Calculated properties

PET-MAD-S 1.6 (machine-learned potential) run on Hg1 Se1 Sn3 Te3 in Amm2 (remark: without LO-TO splitting) finished: highest phonon wavenumber at q = 0 (without LO–TO splitting) = 148 1/cm
r2SCAN meta-GGA run on strontium aluminum tantalate in I4/m (remark: without LO-TO splitting) finished: highest phonon wavenumber at q = 0 (without LO–TO splitting) = 868 1/cm